Simulation summary

Ba2Pd3AgGe4 (P-4m2) | DFT (r2SCAN) | V_zz at the Ba nucleus: 1.93 ×10²¹ V/m² | EFG asymmetry (Ba): 0.25 | Ba quadrupolar coupling constant C_Q (absolute value): 11.0 MHz | highest ν_NQR(Ba): 5.56 MHz | V_zz at the Ag nucleus: 4.52 ×10²¹ V/m² | EFG asymmetry (Ag): 0.00